| Formula | System | Method | Remark | Result |
|---|---|---|---|---|
| InAs (F-43m) with Sn on 3.12% of the In sites (5.6×10²⁰ cm⁻³) | periodic array of neutral dopants, at the undoped r2SCAN+rVV10 lattice | r2SCAN meta-GGA | the same calculation in HSE06 missed its lab check | relative change in optical effective mass due to spin-orbit coupling for the undoped host with rigid bands at the same electron density 0.0 % |
| crystalline InP (F-43m) containing 6.25 C_P impurities per hundred P sites (1.2×10²¹ cm⁻³) | ordered array of charge-neutral dopants, undoped lattice constants from r2SCAN+rVV10 | r2SCAN meta-GGA | the same calculation in HSE06 missed its lab check | spin-orbit correction to the optical mass of the rigid-band host at equal hole concentration 4 % |
| ZnO (P63mc) with Si on 2.78% of the Zn sites (1.2×10²¹ cm⁻³) | periodic array of neutral dopants, at the undoped r2SCAN lattice | r2SCAN meta-GGA | the same calculation in HSE06 missed its lab check | relative change in optical effective mass due to spin-orbit coupling for the undoped host with rigid bands at the same electron density 0.0 % |
| P6₃mc phase of ZnO with 2.08% of its zinc atoms replaced by antimony (8.8×10²⁰ cm⁻³) | neutral dopant in a 3m configuration, repeated periodically, cell clamped at the dopant-free r2SCAN lattice | r2SCAN meta-GGA | the same calculation in HSE06 missed its lab check; another form is close in energy, and other methods may prefer it | relative change in optical effective mass due to spin-orbit coupling for the undoped host with rigid bands at the same electron density 0.0 % |
| P6₃mc phase of ZnO with 2.08% of its oxygen atoms replaced by hydrogen (8.8×10²⁰ cm⁻³) | neutral dopant in a 3m configuration, repeated periodically, cell clamped at the dopant-free r2SCAN lattice | r2SCAN meta-GGA | the same calculation in HSE06 missed its lab check; another form is close in energy, and other methods may prefer it | relative change in optical effective mass due to spin-orbit coupling for the undoped host with rigid bands at the same electron density 0.0 % |
| crystalline InAs (F-43m) containing 6.25 Te_As impurities per hundred As sites (1.1×10²¹ cm⁻³) | ordered array of charge-neutral dopants, undoped lattice constants from r2SCAN+rVV10 | r2SCAN meta-GGA | the same calculation in HSE06 missed its lab check | relative change in optical effective mass due to spin-orbit coupling for the undoped host with rigid bands at the same electron density 0.0 % |
| Si3Ge in the P-4m2 structure with 2.08% substitution of Ge by Al (2.5×10²⁰ cm⁻³) | ordered alloy, periodically repeated neutral dopants, lattice constants fixed at the undoped r2SCAN values | r2SCAN meta-GGA | the same calculation in HSE06 missed its lab check | spin-orbit correction to the optical mass of the rigid-band host at equal hole concentration 11 % |
| Sb-doped Si (Fd-3m, 7.7×10²⁰ cm⁻³, 1.56 at.% substitutional Sb) | periodic arrangement of neutral dopant atoms, cell size and shape as in the undoped r2SCAN bulk | r2SCAN meta-GGA | the same calculation in HSE06 missed its lab check | relative change in optical effective mass due to spin-orbit coupling for the undoped host with rigid bands at the same electron density 0.0 % |
| SnO2:P (P42/mnm, 6.25% of the Sn sublattice, [P] = 1.7×10²¹ cm⁻³) | periodic arrangement of neutral dopant atoms, cell size and shape as in the undoped r2SCAN bulk | r2SCAN meta-GGA | the same calculation in HSE06 missed its lab check | relative change in optical effective mass due to spin-orbit coupling for the undoped host with rigid bands at the same electron density 0.0 % |